First-principles data

Compound	Symmetry	System	Method	Lowest optical phonon at the zone centre (negative if imaginary) [cm⁻¹]	Mean electronic relative permittivity
SnSiO₄	Cmmm	-1% biaxial strain in the (001) plane	r2SCAN	143.7	3.718